Simulation summary

| Compound | Symmetry | System | Functional | Result |
|---|---|---|---|---|
| Ca$_3$SnTe$_4$(100) slab | I4/mmm, #139 | - | r2SCAN+rVV10 | surface energy per unit area 0.40 J m-2 |
| CdZn$_3$As$_4$O$_{14}$ | P2$_1$, #4 | neutral missing O atom (v$_\text{O}$), O-rich | DFT-r2SCAN | formation enthalpy 2.16 eV |